DFT results

## Fe5CoGa2 in Pbam, No. 55
r²SCAN results
maximum on-site magnetic moment: 2.72 Bohr magnetons
saturation magnetisation μ_0M_s: 1.72 T
modulus of the electron spin polarization P(EF): 1 %
energy advantage of parallel spin alignment over the best alternative arrangement: 135 meV per magnetic atom

## Sr6Ni in Cmcm, No. 63
PBEsol results
net magnetization: 0.0 μB/atom

## C15b ZrNi5
r²SCAN results
maximum on-site magnetic moment: 0.70 Bohr magnetons
saturation magnetisation μ_0M_s: 0.247 T
modulus of the electron spin polarization P(EF): 61 %
energy advantage of parallel spin alignment over the best alternative arrangement: 63 meV per magnetic atom

## α-GeTe in R3m
r²SCAN+rVV10 results
ΔEf: 0.0 eV per atom
lab value: formation enthalpy -33.5 kJ/mol